DFT results

When a neutral Cl vacancy defect (Vac_Cl) (site 1 of 2) in Pb2AgLiCl6 [R3] (simulation box of 40 atoms) is calculated with PBEsol, the net spin magnetic moment per cell is 1 Bohr magnetons and the largest single-site spin moment (m_max) is 0.134 Bohr magnetons.

When a neutral N vacancy defect (Vac_N) (next to 1 Ga and 3 In) in GaIn3ScN5 [R3m] (simulation box of 30 atoms) is calculated with DD-r2SCANH (remark: doubtful), the net spin magnetic moment per cell is 0.500 Bohr magnetons and the largest single-site spin moment (m_max) is 0.050 Bohr magnetons.

We ran OFR2 on the neutral H interstitial (H_i) in CrTi3N4 [Pmmm] (simulation box of 32 atoms) (remark: doubtful) and found that its net spin magnetic moment per cell is 8.631 Bohr magnetons.

When a neutral U-on-Zn antisite in Ba2UZnO6 [Fm-3m] (40-atom cell) is calculated with r2SCAN (remark: doubtful: the cell isn't fully relaxed), the net spin magnetic moment per cell is 4 Bohr magnetons and the largest single-site spin moment (m_max) is 0.858 Bohr magnetons.